* bare Ru(0001), reaction C4H11OSi* → CH2* + C3H9OSi* at a full inhibitor layer of methoxytrimethylsilane (bound by SiMe3(OMe) → SiC4H11O* + ½ H2; 2.5 per nm²), 1.57 nm² cell: rev-vdW-DF2//r2SCAN+rVV10 (remark: r2SCAN+rVV10 missed its lab check on layers' densities and losses; an unconfirmed saddle; some of the layer's molecules broke further as it was packed) kinetic barrier 0.17 eV
* TiN (100), bare, H2 adsorbed on a full inhibitor layer of acetic acid (bound by AcOH → C2H3O2* + ½ H2; 5.6 per nm²), 1.78 nm² cell, gas at 10 Pa: transition-state theory on optB88-vdW//r2SCAN+rVV10 (remark: r2SCAN+rVV10 missed its lab check on layers' densities and losses) log10 of the fractional coverage of physisorbed or chemisorbed intact molecules in equilibrium with the gas at 250 °C, not counting reactions -7.9
* bare copper(111), reaction Ru(EtCp)2 → Ru(EtCp)* + EtCp* (Ru(EtCp)2 = bis(ethylcyclopentadienyl)ruthenium) at a full inhibitor layer of butyltrihydroxysilane (bound by Si(nBu)(OH)3 → SiC4H11O3* + ½ H2; 5.4 per nm²), less one molecule per cell,, 1.48 nm² cell, gas at 10 Pa: transition-state theory on rev-vdW-DF2//r2SCAN+rVV10 (remark: not checked against measurements; a surface atom is drawn up, over an unknown barrier; from a constrained structure, not a true saddle; the inhibitors move aside, over an unknown barrier; the reference layer relaxed to a lower form; with estimated vibrations) log10 of the first-order rate constant for reaction of the adsorbed species, in s⁻¹, at 250 °C -23.8
* bare tungsten(110), reaction MoCl5 → MoCl4* + Cl* at a full inhibitor layer of aniline (bound by aniline → C6H6N* + ½ H2; 2.7 per nm²), 1.48 nm² cell: rev-vdW-DF2//r2SCAN+rVV10 (remark: not checked against measurements; its electronic state is in doubt; other bonds change too; the inhibitors move aside, over an unknown barrier) ΔE_rxn (separated reactants → adsorbed products) -3.26 eV
* amorphous HfO2 with 6.7×10¹⁴ OH/cm², reaction O-H* + HfCpCl3 → O-HfCl3* + CpH (HfCpCl3 = trichloro(cyclopentadienyl)hafnium) at a full inhibitor layer of butanethiol (bound by BuSH + OH* → C4H9S* + H2O; 3.3 per nm²), less one molecule per cell,, 1.19 nm² cell, gas at 10 Pa: transition-state theory on HSE06-D3(BJ)//r2SCAN+rVV10 (remark: not checked against measurements; one patch of a glass that a learned potential made; with estimated vibrations) common logarithm of the net per-site reaction rate in s⁻¹ at 150 °C, competition from other reactions ignored -7.0, common logarithm of the net per-site reaction rate in s⁻¹ at 250 °C, competition from other reactions ignored -3.3, common logarithm of the net per-site reaction rate in s⁻¹ at 350 °C, competition from other reactions ignored -1.5
* disordered RuO2 layer on Ru(0001), with 3.8 OH per nm² (a model of ruthenium's native oxide), reaction Mo(NtBu)2(NMe2)2 → C12H29MoN4* + H* (by C-H scission; Mo(NtBu)2(NMe2)2 = bis(tert-butylimido)bis(dimethylamido)molybdenum), 1.57 nm² cell, gas at 10 Pa: transition-state theory on rev-vdW-DF2//r2SCAN+rVV10 (remark: this method missed its lab check on sticking probabilities; includes a change of the surface's moments; its electronic state is in doubt; one patch of a glass that a learned potential made; the product can fall back, so it assumes a further step that takes 1 s; with estimated vibrations) common logarithm of the net per-site reaction rate in s⁻¹ at 150 °C, competition from other reactions ignored -5.5, common logarithm of the net per-site reaction rate in s⁻¹ at 250 °C, competition from other reactions ignored -4.5, common logarithm of the net per-site reaction rate in s⁻¹ at 350 °C, competition from other reactions ignored -3.9, common logarithm of the net per-site reaction rate in s⁻¹ at 450 °C, competition from other reactions ignored -5.1
* amorphous Ta2O5 with 4.7 OH/nm² after Ru(chd)(CO)3 → Ru(chd)(CO)2* + CO, H2 adsorbed, 1.27 nm² cell: ωB97M-V//r2SCAN+rVV10 (remark: not checked against measurements; one patch of a glass that a learned potential made; the precursor's own reaction is doubtful; the slab has a lower form) adsorption energy of the intact molecule, negative when bound -0.11 eV
* amorphous SiO2 with 4.1×10¹⁴ OH/cm², MoO2Cl2 adsorbed on a full inhibitor layer of octylphosphonic acid (bound by OctPO3H2 + OH* → PC8H18O3* + H2O; 4.1 per nm²), 1.45 nm² cell: transition-state theory on HSE06-D3(BJ)//r2SCAN+rVV10 (remark: not checked against measurements; one patch of a glass that a learned potential made; the slab has a lower form; with estimated vibrations) base-10 logarithm of the rate constant for desorption of the intact molecule in s⁻¹ at 250 °C 12.2
* wurtzite CoO(0001) with 5.7 bridging OH per nm² (a model of cobalt's native oxide), reaction MoCl5 → MoCl4* + Cl* at a full inhibitor layer of butylphosphonic acid (bound by BuPO3H2 → PC4H10O3* + H*; 2.8 per nm²), 1.40 nm² cell, gas at 10 Pa: transition-state theory on optB88-vdW//r2SCAN+rVV10 (remark: not checked against measurements; a product has no bond to the surface, and might desorb; from a constrained structure, not a true saddle; other bonds change too; the product can fall back, so it assumes a further step that takes 1 s; this method nearly closes the oxide's gap; with estimated vibrations) common logarithm of the net per-site reaction rate in s⁻¹ at 250 °C, competition from other reactions ignored 0.5, common logarithm of the net per-site reaction rate in s⁻¹ at 400 °C, competition from other reactions ignored 0.7, common logarithm of the net per-site reaction rate in s⁻¹ at 550 °C, competition from other reactions ignored -0.8
* bare rhodium(111), reaction C4H9S* → C4H9* + S* at a full inhibitor layer of butanethiol (bound by BuSH → C4H9S* + ½ H2; 7.0 per nm²), 0.99 nm² cell: r2SCAN+rVV10 (remark: r2SCAN+rVV10's magnetism here may be an artefact) d_TS(S–C) of the bond cleaved in the reaction 2.32 Å, lower bound on ν_imag of the transition state 153 cm⁻¹
* bare molybdenum(110), reaction [C4H9S]* + MoO2(acac)2 → acac* + [C4H9S]MoO2(acac) (MoO2(acac)2 = bis(acetylacetonato)dioxomolybdenum) at a full inhibitor layer of butanethiol (bound by BuSH → C4H9S* + ½ H2; 5.9 per nm²), less one molecule per cell,, 1.54 nm² cell, gas at 10 Pa: transition-state theory on optB88-vdW//r2SCAN+rVV10 (remark: not checked against measurements; from a constrained structure, not a true saddle; the top may be a constrained point on the way into the layer; with estimated vibrations) log10 of the first-order rate constant for reaction of the adsorbed species, in s⁻¹, at 250 °C -18.7
* Si(100)-(2×1) surface with one OH and one H per dimer and all OH groups aligned on one side of the row, reaction Si-H* + RuCp2 → Si-Ru(C5H5)* + CpH (with further changes of bonds; RuCp2 = bis(cyclopentadienyl)ruthenium), 1.18 nm² cell, gas at 10 Pa: transition-state theory on r2SCAN+rVV10 (remark: this method missed its lab check on sticking probabilities) log₁₀ of the Arrhenius prefactor for the surface reaction starting from the adsorbed state, in s⁻¹, at 250 °C 13.6, log10 of the first-order rate constant for reaction of the adsorbed species, in s⁻¹, at 250 °C -9.4
* amorphous TiO2 surface with OH groups at a density of 4.1 nm⁻², following the adsorption step Ru(PhEt)(Et-chd) + O-H* → O-Ru(PhEt)(Et-chd·H)*, reaction Ru(PhEt)(Et-chd·H)* + H2 → Ru(Et-chd·H)(H2)* + PhEt (with the co-reactant's H-H bond parted), 1.46 nm² cell, gas at 10 Pa: transition-state theory on rev-vdW-DF2//r2SCAN+rVV10 (remark: not checked against measurements; a lower path may exist; an approximate top, which may be no true saddle; one patch of a glass that a learned potential made; the precursor's own reaction is doubtful) common logarithm of the net per-site reaction rate in s⁻¹ at 150 °C, competition from other reactions ignored -11.0, common logarithm of the net per-site reaction rate in s⁻¹ at 250 °C, competition from other reactions ignored -8.1, common logarithm of the net per-site reaction rate in s⁻¹ at 350 °C, competition from other reactions ignored -6.1, common logarithm of the net per-site reaction rate in s⁻¹ at 450 °C, competition from other reactions ignored -4.7
* amorphous Al2O3 with 7.2×10¹⁴ OH/cm², bis(acetylacetonato)dioxomolybdenum adsorbed on a full inhibitor layer of acetic acid (bound by AcOH + OH* → C2H3O2* + H2O; 5.4 per nm²), less one molecule per cell,, 1.11 nm² cell, gas at 10 Pa: transition-state theory on rev-vdW-DF2//r2SCAN+rVV10 (remark: not checked against measurements; one patch of a glass that a learned potential made; the reference layer relaxed to a lower form; the slab has a lower form; with estimated vibrations) log10 of the fractional coverage of physisorbed or chemisorbed intact molecules in equilibrium with the gas at 250 °C, not counting reactions -7.1
* amorphous WO3 with 4.1 OH per nm² (a model of tungsten's native oxide), reaction C6H11* + H2O → C6H12O + H* at a full inhibitor layer of 3-hexyne (bound by hexyne + H* → C6H11*; 2.7 per nm²), 1.46 nm² cell: HSE06-D3(BJ)//r2SCAN+rVV10 (remark: r2SCAN+rVV10 missed its lab check on layers' densities and losses; one patch of a glass that a learned potential made) ΔE_rxn (separated reactants → adsorbed products) 0.04 eV, E(separated products) − E(separated reactants) 0.30 eV, ΔE_des (gaseous product) 0.26 eV
* Si0.5Ge0.5(100)-(2×1), with one H on each dimer atom, reaction RuCp2 → Ru(C5H5)* + C5H5* (RuCp2 = bis(cyclopentadienyl)ruthenium), 1.22 nm² cell, gas at 10 Pa: transition-state theory on HSE06-D3(BJ)//r2SCAN+rVV10 (remark: r2SCAN+rVV10 missed its lab check on sticking probabilities; a lower path may exist; one random arrangement of the alloy; other bonds change too; the saddle covers only part of the step; with estimated vibrations) log10 of the first-order rate constant for reaction of the adsorbed species, in s⁻¹, at 250 °C -16.2
* amorphous MoO3 with an OH density of 4.1 nm⁻², as a model of native Mo oxide, MoCl5 adsorbed on a full inhibitor layer of bis(dimethylamino)dimethylsilane (bound by SiMe2(NMe2)2 + H* → SiC4H12N* + C2H7N; 2.0 per nm²), less one molecule per cell,, 1.46 nm² cell, gas at 10 Pa: transition-state theory on optB88-vdW//r2SCAN+rVV10 (remark: not checked against measurements; it binds more strongly between the inhibitors; one patch of a glass that a learned potential made; rates may be too high at low temperature; with estimated vibrations) log10 of the fractional coverage of physisorbed or chemisorbed intact molecules in equilibrium with the gas at 400 °C, not counting reactions -2.4
* bare cobalt(0001), reaction C2H3O2* + H2O → AcOH + OH* at a full inhibitor layer of acetic acid (bound by AcOH → C2H3O2* + ½ H2; 6.8 per nm²), 1.47 nm² cell: RPBE//r2SCAN+rVV10 (remark: r2SCAN+rVV10 missed its lab check on layers' densities and losses; from a constrained structure, not a true saddle) energy barrier with respect to the adsorbed state 0.46 eV, apparent barrier (transition state vs. separated reactants) 0.68 eV